{"formula": "amorphous In-Ga-Zn oxide (In:Ga:Zn = 4:1:1)", "case": "O atom (bonded to 3 In and 1 Zn; 2.80 Å from the defect) at an O vacancy (charge +2; the missing O was bonded to 2 In and 1 Ga; nearest metals Ga at 2.2 Å, In at 2.3 Å, In at 2.4 Å, Zn at 3.0 Å and In at 3.0 Å)", "xc": "r2SCAN", "remark": "not checked against measurements; a learned potential made the glass; includes a lasting rearrangement of the glass; without the cell's charged background, about 0.2 eV higher per unit of positive charge; with the core hole its sign may differ", "O 1s BE shift (initial state only) vs. mean O BE of the defect-free film [eV]": 0.01, "initial-state ΔBE(O 1s) vs. the same atom without the defect [eV]": 0.12}
{"formula": "surface decomposition of CH₃N(CH₃)CH₂CH₂NCH₂* to CH₃N(CH₃)CH₂CH₂NCH* + H* on the Al termination of Ni₂Al₃(101̄1)", "xc": "rev-vdW-DF2", "remark": "this method missed its lab check", "activation energy from the adsorbed reactant [eV]": 0.73, "E_a,app (from the gas-phase reactant) [eV]": -2.42}